Calculated properties

| compound | space group | system | functional | specific surface energy [J m-2] |
|---|---|---|---|---|
| In5PAs2Sb2 (11-20) surface | R3m, no. 160 | 4.5 Å film | PET-MAD-S 1.6 (machine-learned potential) | 0.4 |